CsCl-type USb(110) surface, 13.0 Å thick by PBEsol → mean distance to the nearest neighbour 3.126 Å, distance between the film's outermost nuclei 10.81 Å, shortest distance between two atoms 3.049 Å
WMo9 (P4/mmm), (110) surface, 8.9 Å film by r2SCAN → surface energy 3.09 J/m²
InSbS (C2/m), two-dimensional structure, layer count 1 by mTASK → mean electron effective mass 0.46 electron masses
Ni₂PdSi₃ (P4mm), silicon-site tin (site 1 of 6), 1 out of 24 by PBEsol → substitution energy 1.26 eV
TaCrC₂ (R3̄m), chromium-site manganese, 25% Mn-doped by optB86b-vdW → density of states within about 0.4 eV of the Fermi level 0.519 states/eV per atom, spin polarisation near the Fermi level 20.71 %, net spin moment of the cell 6.573 μB, largest spin moment on one atom 1.949 μB
In2Au2Sn (P-3m1) by r2SCAN → lattice constant a 4.567 Å, lattice constant c 6.584 Å, density 10.37 g/cm³, mean distance to the nearest neighbour 2.821 Å, shortest distance between two atoms 2.779 Å
Ir₂SrSi₂ (I4/mmm) by HSE06 → calculated band gap 0.00 eV
MoCuO₄-III, oxygen-site chlorine (next to 1 Cu and 2 Mo), 6.25% Cl-doped by SOGGA (remark: not the ground state; doubtful: the moment doesn't fit the electron count, so bands are partly filled on this k-mesh) → net spin moment of the cell 1.574 μB, largest spin moment on one atom 0.457 μB